Calculated properties

WCs$_2$Se$_4$ [#62] by hybrid DFT (HSE06) -> theoretical direct gap E$_g$^dir 2.26 eV
rutile FeF$_2$ [#136] by hybrid DFT (HSE06) -> theoretical direct gap E$_g$^dir 3.81 eV, mass per unit volume 4.22 g/cc, formation energy with respect to competing phases -208 meV atom⁻¹ [experimental value: density 4.28 g/cm³ (rutile)]
VBiSr$_2$O$_6$ [#36] by hybrid DFT (HSE06) -> theoretical direct gap E$_g$^dir 4.19 eV
PbGeO$_3$ [#148] by DFT (r2SCAN) -> theoretical direct gap E$_g$^dir 3.37 eV